r2SCAN meta-GGA gives Ni at the Σ17 (530)[001] symmetrical tilt grain boundary in body-centred cubic Mo (substitutional at the most open Mo site, one solute per 0.87 nm²) (remark: this method missed its lab check) a ΔE_seg (bulk Mo substitutional reference, negative = exothermic segregation) of -0.35 eV. r2SCAN meta-GGA gives V at the coincidence interface of Mo(110) with β-Si3N4(0001) (substituting for Mo 1.0 Å from the interface plane, one solute atom per 1.05 nm², matched at 15:2 surface cells, rotated by 19.5°, Si3N4 strained by 3.6% and 1.5%) (remark: not checked against measurements; an idealized interface, with no sites tried inside the Si3N4) a ΔE_seg (bulk Mo substitutional reference, negative = exothermic segregation) of -0.11 eV.